Q: What does r²SCAN+rVV10 give for the reaction Zn(CH3)2(g) → ZnCH3* + CH3* (dissociative adsorption) at two atoms of one trimer (bare As and bare As) on bare GaAs(111)B-(2×2) (1.66 nm² slab cell)?
A: The Zn-As internuclear distance across the new bond in the optimized product structure is 2.44 Å and the C-As internuclear distance across the new bond in the optimized product structure is 1.97 Å.